First-principles data

Q: What does scalar-relativistic ωB97M-V give for a single gas-phase pair of neutral Ta and Hg atoms (spin-polarized (unrestricted), lowest state found) (remark: unlike r2SCAN's)?
A: The net number of unpaired electrons at 0.8 Å is 3, the net number of unpaired electrons at 2 Å is 3, the net number of unpaired electrons at 2.2 Å is 3, the net number of unpaired electrons at 2.4 Å is 3 and the net number of unpaired electrons at 2.6 Å is 3.